crystal & space group & case & theory & result \\
\hline
Mg4CoNiO6 & C2/m & - & r2SCAN & highest Γ-point phonon frequency of the simulation cell 638.4 1/cm; largest single-site spin moment (m$_{max}$) 2.628 Bohr magnetons; mixing energy relative to Mg$_{2}$NiO$_{3}$ and Mg$_{2}$CoO$_{3}$ in the P$\bar{3}$m1 structure 2.898 meV per atom \\
WPt$_{3}$ & P4/mmm & - & optB88-vdW & formation energy -0.25 eV atom⁻¹ \\
ordered Rb$_{0.5}$Li$_{0.5}$Br & Immm & [100] axis strained by +1.5%, remaining dimensions unchanged & r2SCAN & average nearest-neighbor distance ⟨d$_{NN}$⟩ 2.769 Å; distance from bromine to the closest atom in its first coordination shell 2.507 Å; longest center-to-vertex distance in the Br coordination polyhedron 2.594 Å \\
ZrGe$_{2}$C$_{3}$ & Imm2 & keeping the ZrSi$_{2}$C$_{3}$ lattice & PBE0-1/3 & theoretical energy band gap 2.56 eV \\